DFT results

According to harmonic transition-state theory on rev-vdW-DF2, the reaction Ru(CH3NC(CH3)NCH2)(Me-amd)(CO)2* → Ru(Me-amd)(CO)2* + CH3NC(CH3)NCH2* on Ru(10-11) (Me-amd: N,N'-dimethylacetamidinate) (remark: this method missed its lab check on barriers) has a decadic logarithm of the forward rate coefficient in s⁻¹ at 200 °C of 12.4, a decadic logarithm of the forward rate coefficient in s⁻¹ at 300 °C of 12.6, a decadic logarithm of the forward rate coefficient in s⁻¹ at 400 °C of 12.8 and a log10(k_rev/s⁻¹) at 300 °C, per site at unit coverages of 1.6.

According to harmonic transition-state theory on RPBE//rev-vdW-DF2, breakdown of Mo(C2H5)F4 already adsorbed on molybdenum (110) into MoF4* and C2H5* (remark: DFT didn't follow the whole path) has a decadic logarithm of the forward rate coefficient in s⁻¹ at 200 °C of 11.7, a decadic logarithm of the forward rate coefficient in s⁻¹ at 300 °C of 12.0, a decadic logarithm of the forward rate coefficient in s⁻¹ at 400 °C of 12.2 and a log10(k_rev/s⁻¹) at 300 °C, per site at unit coverages of 5.7.